DFT results

Task: estimate the r2SCAN+SOC result for C15H10N2O2S (Cc).
Answer: valence-band spin splitting 0.00 meV and spin-orbit-induced spin splitting in the conduction band 0.00 meV

Q: What does r2SCAN+SOC give for RbLiB2Cl8 (R-3)?
A: The valence-band spin splitting is 0.00 meV, the VB spin-splitting coefficient α is 0.00 eV Å, the spin-orbit-induced spin splitting in the conduction band is 0.00 meV and the linear spin-splitting coefficient of the conduction band is 0.00 eV Å.

Q: What does r2SCAN+SOC give for LiH2As3O9 (P2_1/c)?
A: The valence-band spin splitting is 0.00 meV, the VB spin-splitting coefficient α is 0.00 eV Å, the spin-orbit-induced spin splitting in the conduction band is 0.00 meV and the linear spin-splitting coefficient of the conduction band is 0.00 eV Å.

Q: What does r2SCAN+SOC give for CaTiO3 (Cmcm)?
A: The valence-band spin splitting is 0.00 meV, the VB spin-splitting coefficient α is 0.00 eV Å, the spin-orbit-induced spin splitting in the conduction band is 0.00 meV and the linear spin-splitting coefficient of the conduction band is 0.00 eV Å.

Q: What does r2SCAN+SOC give for Ba2TaO3N (Cmcm)?
A: The valence-band spin splitting is 0.00 meV, the VB spin-splitting coefficient α is 0.00 eV Å, the spin-orbit-induced spin splitting in the conduction band is 0.00 meV and the linear spin-splitting coefficient of the conduction band is 0.00 eV Å.

Q: What does r2SCAN+SOC give for Cs3Ge2Br4Cl3 (Imm2)?
A: The valence-band spin splitting is 0.00 meV, the VB spin-splitting coefficient α is 0.23 eV Å, the spin-orbit-induced spin splitting in the conduction band is 22 meV and the linear spin-splitting coefficient of the conduction band is 0.49 eV Å.

Q: What does r2SCAN+SOC give for NbLaO4 (Cmc2_1)?
A: The valence-band spin splitting is 17 meV and the spin-orbit-induced spin splitting in the conduction band is 2 meV.

Q: What does r2SCAN+SOC give for Pb2Nb2O15Se4 (C2/c)?
A: The valence-band spin splitting is 0.00 meV, the VB spin-splitting coefficient α is 0.00 eV Å, the spin-orbit-induced spin splitting in the conduction band is 0.00 meV and the linear spin-splitting coefficient of the conduction band is 0.00 eV Å.

Q: What does r2SCAN+SOC give for Ba2GeBr6 (P2_1/c)?
A: The valence-band spin splitting is 0.00 meV, the VB spin-splitting coefficient α is 0.00 eV Å, the spin-orbit-induced spin splitting in the conduction band is 0.00 meV and the linear spin-splitting coefficient of the conduction band is 0.00 eV Å.

Q: What does r2SCAN+SOC give for TaTe2Cl6 (P-1)?
A: The valence-band spin splitting is 0.00 meV, the VB spin-splitting coefficient α is 0.00 eV Å, the spin-orbit-induced spin splitting in the conduction band is 0.00 meV and the linear spin-splitting coefficient of the conduction band is 0.00 eV Å.

Q: What does r2SCAN+SOC give for RhF3 (Fd-3m)?
A: The valence-band spin splitting is 0.00 meV, the VB spin-splitting coefficient α is 0.00 eV Å, the spin-orbit-induced spin splitting in the conduction band is 0.00 meV and the linear spin-splitting coefficient of the conduction band is 0.00 eV Å.

Q: What does r2SCAN+SOC give for Cu2TlBr3 (Cmcm)?
A: The valence-band spin splitting is 0.00 meV, the VB spin-splitting coefficient α is 0.00 eV Å, the spin-orbit-induced spin splitting in the conduction band is 0.00 meV and the linear spin-splitting coefficient of the conduction band is 0.00 eV Å.

Task: estimate the r2SCAN+SOC result for C18H15N5O (P-1).
Answer: valence-band spin splitting 0.00 meV, VB spin-splitting coefficient α 0.00 eV Å, spin-orbit-induced spin splitting in the conduction band 0.00 meV and linear spin-splitting coefficient of the conduction band 0.00 eV Å

Task: estimate the r2SCAN+SOC result for C6H16Ag2Br4N2 (P21/c).
Answer: valence-band spin splitting 0.00 meV, VB spin-splitting coefficient α 0.00 eV Å, spin-orbit-induced spin splitting in the conduction band 0.00 meV and linear spin-splitting coefficient of the conduction band 0.00 eV Å

Q: What does r2SCAN+SOC give for CaBaSiS4 (P2_1/m)?
A: The valence-band spin splitting is 0.00 meV, the VB spin-splitting coefficient α is 0.00 eV Å, the spin-orbit-induced spin splitting in the conduction band is 0.00 meV and the linear spin-splitting coefficient of the conduction band is 0.00 eV Å.

Q: What does r2SCAN+SOC give for C13H8Cl4N2 (P-1)?
A: The valence-band spin splitting is 0.00 meV, the VB spin-splitting coefficient α is 0.00 eV Å, the spin-orbit-induced spin splitting in the conduction band is 0.00 meV and the linear spin-splitting coefficient of the conduction band is 0.00 eV Å.

Task: estimate the r2SCAN+SOC result for SnIn3Na3S8 (R-3m).
Answer: valence-band spin splitting 0.00 meV, VB spin-splitting coefficient α 0.00 eV Å, spin-orbit-induced spin splitting in the conduction band 0.00 meV and linear spin-splitting coefficient of the conduction band 0.00 eV Å

Q: What does r2SCAN+SOC give for NaC2N3 (P2_1/c)?
A: The valence-band spin splitting is 0.00 meV, the VB spin-splitting coefficient α is 0.00 eV Å, the spin-orbit-induced spin splitting in the conduction band is 0.00 meV and the linear spin-splitting coefficient of the conduction band is 0.00 eV Å.

Q: What does r2SCAN+SOC give for α-UNa2O4?
A: The valence-band spin splitting is 0.00 meV, the VB spin-splitting coefficient α is 0.00 eV Å, the spin-orbit-induced spin splitting in the conduction band is 0.00 meV and the linear spin-splitting coefficient of the conduction band is 0.00 eV Å.

Q: What does r2SCAN+SOC give for Sc2C3O9 (I2_13)?
A: The valence-band spin splitting is 1 meV and the spin-orbit-induced spin splitting in the conduction band is 1 meV.

Task: estimate the r2SCAN+SOC result for MoZnPoO6 (P2_12_12).
Answer: valence-band spin splitting 22 meV, spin-orbit-induced spin splitting in the conduction band 29 meV and linear spin-splitting coefficient of the conduction band 0.33 eV Å

Q: What does r2SCAN+SOC give for C18H16Ge (C2/c)?
A: The valence-band spin splitting is 0.00 meV, the VB spin-splitting coefficient α is 0.00 eV Å, the spin-orbit-induced spin splitting in the conduction band is 0.00 meV and the linear spin-splitting coefficient of the conduction band is 0.00 eV Å.

Task: estimate the r2SCAN+SOC result for ZnIO4H (Cc).
Answer: valence-band spin splitting 13 meV, spin-orbit-induced spin splitting in the conduction band 45 meV and linear spin-splitting coefficient of the conduction band 0.25 eV Å

Task: estimate the r2SCAN+SOC result for K(HF)2(AsF6) (C2/m).
Answer: valence-band spin splitting 0.00 meV, VB spin-splitting coefficient α 0.00 eV Å, spin-orbit-induced spin splitting in the conduction band 0.00 meV and linear spin-splitting coefficient of the conduction band 0.00 eV Å

Q: What does r2SCAN+SOC give for SiSCl (P-1)?
A: The valence-band spin splitting is 0.00 meV, the VB spin-splitting coefficient α is 0.00 eV Å, the spin-orbit-induced spin splitting in the conduction band is 0.00 meV and the linear spin-splitting coefficient of the conduction band is 0.00 eV Å.

Task: estimate the r2SCAN+SOC result for AgCa2SbSe4 (P2/m).
Answer: valence-band spin splitting 0.00 meV, VB spin-splitting coefficient α 0.00 eV Å, spin-orbit-induced spin splitting in the conduction band 0.00 meV and linear spin-splitting coefficient of the conduction band 0.00 eV Å

Q: What does r2SCAN+SOC give for HfY2Se5 (Pnma)?
A: The valence-band spin splitting is 0.00 meV, the VB spin-splitting coefficient α is 0.00 eV Å, the spin-orbit-induced spin splitting in the conduction band is 0.00 meV and the linear spin-splitting coefficient of the conduction band is 0.00 eV Å.

Q: What does r2SCAN+SOC give for C5H4INO (Pna2_1)?
A: The valence-band spin splitting is 0.00 meV, the VB spin-splitting coefficient α is 0.06 eV Å and the spin-orbit-induced spin splitting in the conduction band is 0.00 meV.

Task: estimate the r2SCAN+SOC result for Na2PbHfCl8 (P2/m).
Answer: valence-band spin splitting 0.00 meV, VB spin-splitting coefficient α 0.00 eV Å, spin-orbit-induced spin splitting in the conduction band 0.00 meV and linear spin-splitting coefficient of the conduction band 0.00 eV Å

Q: What does r2SCAN+SOC give for C8H10Li4O13 (C222_1)?
A: The valence-band spin splitting is 0.00 meV and the spin-orbit-induced spin splitting in the conduction band is 0.00 meV.

Q: What does r2SCAN+SOC give for TaSr5N5 (Pbcm)?
A: The valence-band spin splitting is 0.00 meV, the VB spin-splitting coefficient α is 0.00 eV Å, the spin-orbit-induced spin splitting in the conduction band is 0.00 meV and the linear spin-splitting coefficient of the conduction band is 0.00 eV Å.

Task: estimate the r2SCAN+SOC result for Ba3O2At2 (C2/m).
Answer: valence-band spin splitting 0.00 meV, VB spin-splitting coefficient α 0.00 eV Å, spin-orbit-induced spin splitting in the conduction band 0.00 meV and linear spin-splitting coefficient of the conduction band 0.00 eV Å